Computed values

Q: What does r2SCAN+rVV10 give for the band of the Si-O stretch of O bonded to Ru and Si (one mode per cell) at the reacting site before the step O-Ru(C5H5)(CO)2* + H2O → O-Ru(OH)(CO)2* + CpH (earlier: RuCpEt(CO)2 binds at O-H and loses Et as C2H6) on α-cristobalite SiO2(101) with 4.9 single silanols per nm² (1.6 nm² cell) (remark: not checked against measurements)?
A: The IR band intensity per simulation cell (electric field along the surface normal) is 250 km/mol.